| formula | symmetry | case | method | result |
|---|---|---|---|---|
| cubic YNiAu₄ | F4̄3m, No. 216 | - | GGA-PBEsol | average volume per atom 18.3 Å3/atom |
| orthorhombic PdNi₂B | Cmcm, No. 63 | - | GGA-PBEsol | optical reflectivity at a wavelength of 589 nm 63.93 %; refractive index at a wavelength of 589 nm 2.162; optical extinction coefficient at a wavelength of 589 nm 3.739; refractive index at a wavelength of 193 nm 1.534; optical extinction coefficient at a wavelength of 193 nm 1.775 |
| monoclinic Y₃ScGa₂Se₆ | Cm, No. 8 | biaxially strained by +0.8% in the (100) plane | GGA-PBEsol | electronic DOS in a window of about ±0.4 eV centered on the Fermi energy 0.479 states/eV per atom; energy difference ΔE with respect to the unstrained lattice 0.966 meV per atom; average in-plane stress (tensile positive) 0.781 GPa |
| tetragonal SrMoPO₂ | P4/mmm, No. 123 | 4 GPa | revTPSS | calculated band gap Eg 0.00 eV |